{"formula": "Al5ZnHf2", "sg": "#55", "xc": "r2SCAN meta-GGA", "absorptive part ε_2 of the interband dielectric function averaged from 800 to 2500 nm": 30}
{"formula": "Li6Eu2P5", "sg": "I4/mmm", "xc": "r2SCAN meta-GGA", "absorptive part ε_2 of the interband dielectric function averaged from 800 to 2500 nm": 6.1}
{"formula": "Sn3Nb", "sg": "#44", "xc": "r2SCAN meta-GGA", "absorptive part ε_2 of the interband dielectric function averaged from 800 to 2500 nm": 18}
{"formula": "Au6Pd", "sg": "#123", "xc": "r2SCAN meta-GGA", "absorptive part ε_2 of the interband dielectric function averaged from 800 to 2500 nm": 26}
{"formula": "GaMoTaC", "sg": "#187", "xc": "r2SCAN meta-GGA", "absorptive part ε_2 of the interband dielectric function averaged from 800 to 2500 nm": 37}
{"formula": "Ta2NbIn", "sg": "P4/mmm", "xc": "r2SCAN meta-GGA", "absorptive part ε_2 of the interband dielectric function averaged from 800 to 2500 nm": 30}
{"formula": "SnTiSe2", "sg": "#194", "xc": "r2SCAN meta-GGA", "absorptive part ε_2 of the interband dielectric function averaged from 800 to 2500 nm": 14}
{"formula": "La4Ir2Ge", "sg": "I-42d", "xc": "r2SCAN meta-GGA", "absorptive part ε_2 of the interband dielectric function averaged from 800 to 2500 nm": 29}
{"formula": "Ga4BeIr5", "sg": "#123", "xc": "r2SCAN meta-GGA", "absorptive part ε_2 of the interband dielectric function averaged from 800 to 2500 nm": 20}
{"formula": "Ca2Pt2GaGe3", "sg": "Cm", "xc": "r2SCAN meta-GGA", "absorptive part ε_2 of the interband dielectric function averaged from 800 to 2500 nm": 26}
{"formula": "Sn4As2P", "sg": "#121", "xc": "r²SCAN+rVV10", "absorptive part ε_2 of the interband dielectric function averaged from 800 to 2500 nm": 13}
{"formula": "Rh2SiAs", "sg": "#31", "xc": "r2SCAN meta-GGA", "absorptive part ε_2 of the interband dielectric function averaged from 800 to 2500 nm": 8.8}